Within MS-PBEl, V_Ru[0] in tetragonal Sr2RuRhGe2 (space group P-4m2) (24-atom simulation cell) is found to have a density of states within about 0.4 eV of the Fermi level of 0.556 states/eV per atom.
Within DFT (PBEsol), V_Mg[0] (next to 2 Al and 10 Mg) in trigonal Mg14AlSn (space group P312) (48-atom simulation cell) is found to have a density of states within about 0.4 eV of the Fermi level of 0.449 states/eV per atom.